| Formula | Space group | Case | Theory | Density of states N(E) averaged over approximately EF ± 0.2 eV [states/eV per atom] | Highest spin magnetic moment among all atomic sites [μB] | Maximum absolute local orbital moment [μB] | measured |
|---|---|---|---|---|---|---|---|
| DyIrSi3 | I4mm | -2% uniaxial strain along [100] | PBEsol+SOC | 1.536 | 4.501 | 2.803 | unstrained DyIrSi3 (I4mm): ordered moment 8.7 μB (for Dy, average moment, incommensurate modulated structure, 161Dy Mossbauer) |